Calculated properties

formula	space group	system	theory	remark	ionization potential [eV]	experimental value
Na2MgBr2Cl2	Pbam	(111) surface	r²SCAN+rVV10	-	6.83	-
BiLiSr(210)	Pnma, No. 62	-	r2SCAN	-	3.93	-
cubic barium calcium tungsten oxide(110)	-	-	r2SCAN	-	5.28	-
Gd₃O₃₆SbTa₁₂(010)	Cm, No. 8	-	r2SCAN	-	6.80	-
Hf₂N₂S(0001)	P3̄m1, No. 164	-	r2SCAN	-	6.77	-
Nb₂O₁₅Sb₄(001)	P2₁, No. 4	-	r2SCAN	-	8.84	-
scheelite cerium(IV) germanate(001)	-	-	r2SCAN	-	7.36	-
pyroxene-type BiGaO₃(010)	-	-	r2SCAN	-	4.89	-
BrFTl(111)	P4/mbm, No. 127	-	r²SCAN+rVV10	-	7.09	-
Bi₂CaSe₄(0001)	R3̄m, No. 166	-	r2SCAN	-	6.31	-
beta-copper tetraborate(110)	-	-	r²SCAN+U	-	7.54	-
Cu₂Li₅Ni₃O₁₀(1̄11)	P1̄, No. 2	-	r2SCAN	-	5.44	-
BiBO₃ (bismuth orthoborate)	P2₁/c, No. 14	(100)-oriented surface	r2SCAN	-	5.95	-
GeHgK₂Te₄(100)	I4̄2m, No. 121	-	r2SCAN	-	5.40	-
Ca₄NiO₆(112̄0)	R3̄c, No. 167	without spin polarization	r2SCAN	-	4.22	-
CuF₆Li₃(112̄0)	R3̄, No. 148	-	r²SCAN+U+rVV10	-	8.32	-
BiOS(101)	Cmce, No. 64	-	r²SCAN+rVV10	-	4.81	-
Ba₂HfO₄(001)	I4/mmm, No. 139	-	r²SCAN+rVV10	-	3.89	-
BaBi₂O₄(100)	C2/m, No. 12	-	r2SCAN	-	4.98	-
O₄TiV₂(311̄)	C2/m, No. 12	-	r²SCAN+rVV10	-	2.96	-
α-dibismuth tritelluride(0001)	-	-	r2SCAN	-	5.67	Bi2Te3 (R-3m): ionisation energy 5.3 eV (photoemission threshold)
As₇Ge₄InRb₂(100)	Pmn2₁, No. 31	-	r²SCAN+rVV10	-	3.67	-
LiTaO3	Pnma	(010) surface	r2SCAN	-	5.47	-
O₂PrRb(101̄4)	R3̄m, No. 166	-	r2SCAN	4f levels left out	3.63	-
orthorhombic perovskite barium uranate(IV)	-	(100)-oriented surface	r²SCAN+rVV10	-	2.93	-
LaPS	Pnma	(001) surface	r²SCAN+rVV10	-	5.17	-
AlCNSi(112̄0)	P3m1, No. 156	-	r2SCAN	-	5.35	-
Ni₁₅O₃₂RhSi₈(111̄)	P1̄, No. 2	-	r²SCAN+U	-	4.72	-
AgAl₄InSe₈(100)	C2, No. 5	-	r2SCAN	-	6.01	-
C₂GdKO₆(001)	C2/c, No. 15	-	r2SCAN	-	6.62	-
BaLi₂MgO₈P₂(0001)	P3̄, No. 147	-	r2SCAN	-	5.36	-
Bi3AlTa12O36	Cm	(010) surface	r2SCAN	-	7.45	-